Calculated properties

wurtzite AlN with Sc on 50% of the cation sites, stress-free, one quasi-random Al24Sc24N48 cell, uniform polarization reversal through the layered hexagonal structure; r2SCAN+rVV10 (remark: this method missed its lab check; real films switch at far lower fields); intrinsic coercive field from the maximum slope of the switching path, forward: 3.8 MV/cm; intrinsic coercive field from max. dE/dP along the path, backward switching: 3.1 MV/cm
B-doped wurtzite GaN with B on 16.7% of cation sites, (0001) thin film, in-plane biaxial strain +1%, one Ga40B8N48 quasirandom supercell, homogeneous ferroelectric switching along the path through the planar h-BN-like configuration; PBEsol (remark: the same calculation in r2SCAN+rVV10 missed its lab check; real films switch at far lower fields); intrinsic coercive field from the maximum slope of the switching path, forward: 36.3 MV/cm; intrinsic coercive field from max. dE/dP along the path, backward switching: 35.3 MV/cm
polar orthorhombic (Pca21) Hf0.5Zr0.5O2 with Mg on 3.12% of the cation sites and compensating vacancies on 1.56% of the O sites, (111) film at 0% biaxial strain, one quasi-random Zr16Hf15MgO63 cell, uniform polarization reversal through the tetragonal structure; r2SCAN (remark: the same calculation in r2SCAN+rVV10 missed its lab check; real films switch at far lower fields); intrinsic coercive field from the maximum slope of the switching path, forward: 11.7 MV/cm; intrinsic coercive field from max. dE/dP along the path, backward switching: 11.0 MV/cm
polar orthorhombic HfO2 (S.G. 29, Pca21), 3.12% O site vacancies, uncompensated, (111) film at -2% biaxial strain, Hf32O62 cell, uniform polarization reversal with oxygen crossing the cation planes, through Pbcm; r2SCAN+rVV10 (remark: this method missed its lab check; real films switch at far lower fields); intrinsic coercive field from the maximum slope of the switching path, forward: 15.0 MV/cm; intrinsic coercive field from max. dE/dP along the path, backward switching: 15.0 MV/cm
polar orthorhombic Hf0.5Zr0.5O2 (space group 29) with cation-site Y at 6.25% and compensating O vacancies on 1.56% of the O sublattice, biaxially strained (-1%) (111) film, single Hf15Zr15Y2O63 SQS, coherent polarization reversal by exchange of the polar and nonpolar spacer layers; LDA (remark: the same calculation in r2SCAN+rVV10 missed its lab check; real films switch at far lower fields); intrinsic coercive field from the maximum slope of the switching path, forward: 9.2 MV/cm; intrinsic coercive field from max. dE/dP along the path, backward switching: 7.6 MV/cm
polar orthorhombic ZrO2 (space group 29) with cation-site Sr at 3.12% and compensating O vacancies on 1.56% of the O sublattice, biaxially strained (0%) (001) film, single Zr31SrO63 SQS, coherent polarization reversal through the tetragonal structure; PBEsol (remark: the same calculation in r2SCAN+rVV10 missed its lab check; real films switch at far lower fields); intrinsic coercive field from the maximum slope of the switching path, forward: 8.2 MV/cm; intrinsic coercive field from max. dE/dP along the path, backward switching: 4.7 MV/cm
Pca2₁ ZrO2 with 9.38% Ge on the cation sites, mechanically free, single SQS configuration Zr29Ge3O64, uniform polarization flip, spacer layers turn polar and polar layers turn into spacers; LDA (remark: the same calculation in r2SCAN+rVV10 missed its lab check; the polar phase is strongly distorted; real films switch at far lower fields); intrinsic coercive field from the maximum slope of the switching path, forward: 6.8 MV/cm; intrinsic coercive field from max. dE/dP along the path, backward switching: 6.9 MV/cm
La,W-codoped polar orthorhombic HfO2 (Pca2₁) with 12.5% La and 6.25% W on the cation sites, mechanically free, single SQS configuration Hf26La4W2O64, uniform polarization flip, spacer layers turn polar and polar layers turn into spacers; r2SCAN (remark: the same calculation in r2SCAN+rVV10 missed its lab check; another path to the same state is lower; real films switch at far lower fields); intrinsic coercive field from the maximum slope of the switching path, forward: 6.8 MV/cm; intrinsic coercive field from max. dE/dP along the path, backward switching: 5.2 MV/cm
cation–anion codoped Pca2₁ ZrO2 (Sc on 12.5% of cation sites, F on 6.25% of anion sites), zero stress, single Zr28Sc4O60F4 SQS, homogeneous polarization switching via Pbcm, O ions crossing the cation planes; LDA (remark: the same calculation in r2SCAN+rVV10 missed its lab check; real films switch at far lower fields); intrinsic coercive field from the maximum slope of the switching path, forward: 13.7 MV/cm; intrinsic coercive field from max. dE/dP along the path, backward switching: 13.7 MV/cm
polar orthorhombic HfO2 (space group 29) with cation-site Sr at 3.12% and compensating O vacancies on 1.56% of the O sublattice, biaxially strained (+3%) (001) film, single Hf31SrO63 SQS, coherent polarization reversal by exchange of the polar and nonpolar spacer layers; r2SCAN+rVV10 (remark: this method missed its lab check; the path passes a structure below both polar states; real films switch at far lower fields); intrinsic coercive field from the maximum slope of the switching path, forward: 25.4 MV/cm; intrinsic coercive field from max. dE/dP along the path, backward switching: 21.1 MV/cm
polar orthorhombic HfO2 (space group 29) with cation-site Ca at 3.12% and compensating O vacancies on 1.56% of the O sublattice, biaxially strained (-2%) (001) film, single Hf31CaO63 SQS, coherent polarization reversal by exchange of the polar and nonpolar spacer layers; r2SCAN (remark: the same calculation in r2SCAN+rVV10 missed its lab check; real films switch at far lower fields); intrinsic coercive field from the maximum slope of the switching path, forward: 15.6 MV/cm; intrinsic coercive field from max. dE/dP along the path, backward switching: 15.0 MV/cm
cation–anion codoped Pca2₁ HfO2 (Y on 6.25% of cation sites, F on 3.12% of anion sites), unstressed, one Hf30Y2O62F2 SQS, uniform polarization inversion, polar → tetragonal → reversed polar; LDA (remark: the same calculation in r2SCAN+rVV10 missed its lab check; the tetragonal structure is distorted; real films switch at far lower fields); intrinsic coercive field from the maximum slope of the switching path, forward: 16.6 MV/cm; intrinsic coercive field from max. dE/dP along the path, backward switching: 16.2 MV/cm
polar orthorhombic Hf0.5Zr0.5O2 (space group 29) with cation-site Fe at 18.8% and compensating O vacancies on 4.69% of the O sublattice, mechanically free, single SQS configuration Hf13Zr13Fe6O61, uniform polarization flip, spacer layers turn polar and polar layers turn into spacers; r2SCAN (remark: the same calculation in r2SCAN+rVV10 missed its lab check; an electronic state is unsure; real films switch at far lower fields); intrinsic coercive field from the maximum slope of the switching path, forward: 12.9 MV/cm; intrinsic coercive field from max. dE/dP along the path, backward switching: 5.2 MV/cm
wurtzite-structure ZnO containing 16.7 at.% sodium and 16.7 at.% aluminum relative to total cations, stress-free, single Zn32Na8Al8O48 special quasirandom structure, collective polarization reversal through the hexagonal-BN-like intermediate; PBEsol (remark: the same calculation in r2SCAN+rVV10 missed its lab check; real films switch at far lower fields); intrinsic coercive field from the maximum slope of the switching path, forward: 16.3 MV/cm; intrinsic coercive field from max. dE/dP along the path, backward switching: 17.0 MV/cm
polar orthorhombic (Pca21) ZrO2 with La on 3.12% of the cation sites and Ta on 3.12% of the cation sites, stress-free, one quasi-random Zr30LaTaO64 cell, uniform polarization reversal with oxygen crossing the cation planes, through Pbcm; PBEsol (remark: the same calculation in r2SCAN+rVV10 missed its lab check; real films switch at far lower fields); intrinsic coercive field from the maximum slope of the switching path, forward: 14.7 MV/cm; intrinsic coercive field from max. dE/dP along the path, backward switching: 15.0 MV/cm
polar orthorhombic ZrO2 (space group 29) with cation-site Sc at 6.25% and compensating O vacancies on 1.56% of the O sublattice, zero stress, single Zr30Sc2O63 SQS, homogeneous polarization switching via Pbcm, O ions crossing the cation planes; r2SCAN+rVV10 (remark: this method missed its lab check; real films switch at far lower fields); intrinsic coercive field from the maximum slope of the switching path, forward: 14.7 MV/cm; intrinsic coercive field from max. dE/dP along the path, backward switching: 14.4 MV/cm
Pca2₁ ZrO2 with 6.25% Ti on the cation sites, biaxially strained (-1%) (001) film, single Zr30Ti2O64 SQS, coherent polarization reversal through the tetragonal structure; r2SCAN+rVV10 (remark: this method missed its lab check; real films switch at far lower fields); intrinsic coercive field from the maximum slope of the switching path, forward: 8.9 MV/cm; intrinsic coercive field from max. dE/dP along the path, backward switching: 10.9 MV/cm
polar orthorhombic ZrO2 (space group 29) with cation-site Pb at 3.12% and compensating O vacancies on 1.56% of the O sublattice, mechanically free, single SQS configuration Zr31PbO63, uniform polarization flip, spacer layers turn polar and polar layers turn into spacers; r2SCAN+rVV10 (remark: this method missed its lab check; real films switch at far lower fields); intrinsic coercive field from the maximum slope of the switching path, forward: 9.7 MV/cm; intrinsic coercive field from max. dE/dP along the path, backward switching: 7.2 MV/cm
polar orthorhombic (Pca21) HfO2 with Y on 6.25% of the cation sites and Ta on 6.25% of the cation sites, stress-free, one quasi-random Hf28Y2Ta2O64 cell, uniform polarization reversal through the tetragonal structure; PBEsol (remark: the same calculation in r2SCAN+rVV10 missed its lab check; real films switch at far lower fields); intrinsic coercive field from the maximum slope of the switching path, forward: 16.2 MV/cm; intrinsic coercive field from max. dE/dP along the path, backward switching: 16.9 MV/cm
wurtzite-structure AlN containing 25 at.% magnesium and 25 at.% titanium relative to total cations, stress-free, single Al24Mg12Ti12N48 special quasirandom structure, collective polarization reversal through the hexagonal-BN-like intermediate; r2SCAN+rVV10 (remark: this method missed its lab check; probably an upper bound; real films switch at far lower fields); intrinsic coercive field from the maximum slope of the switching path, forward: 9.1 MV/cm; intrinsic coercive field from max. dE/dP along the path, backward switching: 7.3 MV/cm
B-doped wurtzite AlN with B on 20.8% of cation sites, stress-free, single Al38B10N48 special quasirandom structure, collective polarization reversal through the hexagonal-BN-like intermediate; PBEsol (remark: the same calculation in r2SCAN+rVV10 missed its lab check; real films switch at far lower fields); intrinsic coercive field from the maximum slope of the switching path, forward: 35.1 MV/cm; intrinsic coercive field from max. dE/dP along the path, backward switching: 34.5 MV/cm
polar orthorhombic (Pca21) ZrO2, stress-free, uniform polarization reversal with oxygen crossing the cation planes, through Pbcm; PBEsol (remark: the same calculation in r2SCAN+rVV10 missed its lab check; real films switch at far lower fields); intrinsic coercive field from the maximum slope of the switching path, forward: 14.4 MV/cm; intrinsic coercive field from max. dE/dP along the path, backward switching: 14.4 MV/cm
polar orthorhombic HfO2 (space group 29) with cation-site Mn at 6.25% and compensating O vacancies on 3.12% of the O sublattice, mechanically free, single SQS configuration Hf30Mn2O62, uniform polarization flip, spacer layers turn polar and polar layers turn into spacers; r2SCAN (remark: the same calculation in r2SCAN+rVV10 missed its lab check; real films switch at far lower fields); intrinsic coercive field from the maximum slope of the switching path, forward: 14.4 MV/cm; intrinsic coercive field from max. dE/dP along the path, backward switching: 9.4 MV/cm
Pca2_1 HfO2:(Al,Ti) with 6.25% Al and 3.12% Ti on the cation sublattice and 1.56% charge-compensating V_O on the O sublattice, mechanically free, single SQS configuration Hf29Al2TiO63, uniform polarization flip, spacer layers turn polar and polar layers turn into spacers; r2SCAN+rVV10 (remark: this method missed its lab check; real films switch at far lower fields); intrinsic coercive field from the maximum slope of the switching path, forward: 13.5 MV/cm; intrinsic coercive field from max. dE/dP along the path, backward switching: 10.3 MV/cm